- In3Al2As5 (C2/m): r2SCAN meta-GGA volume 21.1 Å³/atom
- Mg2LaPt(010) slab (Cmcm), 15.5 Å thick: optB86b-vdW vacuum work function 2.88 eV
- Ag2TiF6 (P-31m), Zn on the Ag site, 1-in-6 replacement: r2SCAN meta-GGA computed largest eigenvalue gap in the neighborhood of the Fermi level 2.672 eV, computed gap between the highest occupied and lowest unoccupied levels 0.000 eV
- Hf4CuZn (P4/mmm), Pt on the Cu site, 1-in-4 replacement: r2SCAN meta-GGA mean density of states in a window of roughly ±0.4 eV centred on EF 0.587 states/eV per atom
- In2Al6SnSb7 (Imm2), dopants on mutually distant sites: DFT (PBEsol) (remark: doubtful: the reference from which the result counts may be unsound) defect pairing energy (negative when pairing is favourable) -0.185 eV
- ZrPt2Se4Te2 (P3m1), neutral Zr-on-Pt antisite (next to 3 Se and 3 Te), 36-atom cell, from the pure elements: rev-vdW-DF2 (remark: doubtful: it includes the strain energy of another functional's geometry) E_f -1.34 eV
- WMo4S8Se2 (Cm), Re on the Mo site (site 3 of 4), 1-in-12 replacement: HSE06+D3(BJ) (remark: doubtful: the moment doesn't fit the electron count, so bands are partly filled on this k-mesh) computed gap between the highest occupied and lowest unoccupied levels 0.000 eV, net spin magnetic moment per cell 0.778 μB, largest atomic spin magnetic moment 0.224 μB
- Ir2PdSi2 (P4/mbm): HSE06 hybrid DFT mean density of states in a window of roughly ±0.2 eV centred on EF 0.252 states/eV per atom
- Sr2AsI, film, in (11-20) orientation,, film thickness ~9 Å, plane indexed on the ordered lattice: GW (G₀W₀@r2SCAN) computed minimum vertical band gap 2.440 eV
- U2Ir2Sn (P4/mbm): r2SCAN meta-GGA net spin moment 0.68 μ_B/atom
- Ga5AlN2P4 (Cm): HSE03 computed largest eigenvalue gap in the neighborhood of the Fermi level 0.979 eV, computed gap between the highest occupied and lowest unoccupied levels 0.979 eV
- L10 MnAl: r2SCAN meta-GGA mean density of states in a window of roughly ±0.4 eV centred on EF 0.523 states/eV per atom, spin polarization near the Fermi level -40.03 %, largest atomic spin magnetic moment 2.789 μB [expt.: MnAl (τ, P4/mmm): ordered moment = 1.94 μB (for Mn)]
- AgCu5(110) slab (Amm2), 5.5 Å thick: AM05 vacuum work function 4.23 eV
- SnGe2As4 (P-42m), Ga on the Sn site, 1-in-4 replacement: optPBE-vdW (remark: doubtful: it includes the strain energy of another functional's geometry) substitution energy E_sub 0.05 eV
- In4P3Sb(11-20) slab (R3m), 10.7 Å thick: r2SCAN meta-GGA E_surf 0.55 J/m2
- AlCl3 (R-3), nanosheet, 1L: optB88-vdW ionization potential (IP) 8.21 eV